Simulation summary

DFT-r2SCAN predicts that C-for-O substitution in the W(110)/a-Al₂O₃/W(110) stack (excess O: 6.2 nm⁻²) (1.2 Å from the electrode's outer plane at interface 1, at a site bonded to 1 Al + 3 W, 8.8×10¹³ per cm²) (remark: one site in one model) has a nearest-neighbour distance of the C atom (C–Al) of 1.91 Å.